DFT results

Compound; Symmetry; System; Theory; Remark; Result
Cd4OS3; #121; (110) surface; r²SCAN; -; surface formation energy 0.52 J/m²
P21/c La2Si2O7(011) on Pnma LaGaO3(100), fit 2; -; -; r²SCAN+rVV10 with HSE06 band edges; -; "valence band discontinuity ΔEv (positive if higher in the film) -0.313 eV; conduction band discontinuity ΔEc (positive if higher in the film) 1.13 eV"
P-3m1 TiSe2(0001) on Fm-3m PbSe(100); -; -; r²SCAN+rVV10 with HSE06 band edges; this method failed a lab check: a barrier's change between two metals on one substrate; p-type Schottky barrier height -0.173 eV
KErTe2(10-14)/Si(110) interface, fit 3; -; -; r²SCAN+rVV10; -; "interfacial work of separation 0.709 J/m²; smallest cross-interface atomic separation 2.66 Å; interface dipole (ID) -1.76 eV"
CaHfO3/AgNbO3 interface, (001) orientation, at the in-plane lattice constant of GdScO3; -; -; a dielectric-dependent hybrid with spin–orbit coupling; -; "valence band discontinuity ΔEv (positive if higher in the first layer) -1.21 eV; calculated Eg(first layer) 6.71 eV; calculated Eg(second layer) 2.27 eV"
Pm-3m LaZn(111) on I41/amd ThSiO4(110); -; -; r²SCAN+rVV10; -; "smallest cross-interface atomic separation 2.34 Å; interface dipole (ID) 0.0488 eV"
CaIn2P2; #194; -; r²SCAN+rVV10; -; "G 40 GPa; Young's modulus 99 GPa"
monolayer MoSe2 on Ru(0001); -; -; r²SCAN+rVV10 with HSE06 band edges; this method failed a lab check: a barrier's change between two contacts, against spectra; "n-type Schottky barrier height 0.816 eV; p-type Schottky barrier height 0.989 eV"
P21/m Nb2Se3(10-1) on Pbca HfO2(001); -; -; r²SCAN+rVV10; -; "smallest cross-interface atomic separation 2.60 Å; interface dipole (ID) -0.154 eV"
GaPO4(10-10)/HfO2(011) [Pbca] interface; -; -; r²SCAN+rVV10; -; "interfacial work of separation 1.25 J/m²; smallest cross-interface atomic separation 1.77 Å; interface dipole (ID) 1.06 eV"
Tb on top of InGaP2(001); -; -; r²SCAN; -; interfacial energy per unit area (γ_int) -3.66 J/m²
Cu2CdSiSe4(010)/Si(111) interface; -; -; r²SCAN+rVV10; -; smallest cross-interface atomic separation 2.26 Å
FeP2(010)/monoclinic Ga2O3(100) interface; -; -; r²SCAN+rVV10; -; "interfacial work of separation 0.363 J/m²; smallest cross-interface atomic separation 1.65 Å; interface dipole (ID) 1.02 eV"
Li2Se(111)/As2Te3(001); -; -; r²SCAN+rVV10 with HSE06 band edges; -; "valence band discontinuity ΔEv (positive if higher in the film) -0.316 eV; conduction band discontinuity ΔEc (positive if higher in the film) 2.70 eV"
Fd-3m LuIr2(110) on R-3m CaCN2(01-12); -; -; r²SCAN+rVV10; -; "smallest cross-interface atomic separation 2.08 Å; interface dipole (ID) 1.65 eV"
F-43m BeTe(110) on P63/mmc SrCuAs(10-10); -; -; r²SCAN+rVV10 with HSE06 band edges; -; "valence band discontinuity ΔEv (positive if higher in the film) -1.29 eV; conduction band discontinuity ΔEc (positive if higher in the film) 0.574 eV"